Calculated properties

VZnO<sub>3</sub> (010) (Cmcm), 10.2 Å slab by PBEsol -> surface formation energy 0.75 J/m²
ZnCsAs (P6<sub>3</sub>/mmc), neutral F in an interstitial position, 24-atom host supercell by r2SCAN -> maximum host-atom displacement 0.241 Å
Mo<sub>2</sub>C (10-10) (P-31m), 18.0 Å slab by vdW-DF-cx (remark: doubtful: it includes the strain energy of another functional's geometry) -> surface formation energy 3.63 J/m²
Zn<sub>3</sub>Hg<sub>2</sub>Se<sub>5</sub> (Cm) by HSE06 -> computed largest gap near E<sub>F</sub> 1.111 eV, computed energy gap between occupied and unoccupied states 1.111 eV
wurtzite InAs (P63mc), Bi substituting for In, 1 in 18 by r2SCAN -> cell length a 4.336 Å, lattice constant c 7.119 Å, average bond length at the dopant site (4 nearest neighbors) 2.839 Å, relative change in volume per atom 1.782 %
GaCoZr<sub>4</sub> (110) (P4/mcc), 9.2 Å slab by HSE12s -> work function Φ 3.23 eV
Cu<sub>5</sub>Pd<sub>5</sub>B<sub>2</sub> (F-43m) by HSE06 -> density of states within about 0.4 eV of the Fermi energy 0.224 states/eV per atom
InCa<sub>4</sub>Sb (P4/mmm), substitutional P on the Sb site, 1 of 4 replaced by r2SCAN+D3(BJ)-ATM -> density of states within about 0.4 eV of the Fermi energy 0.349 states/eV per atom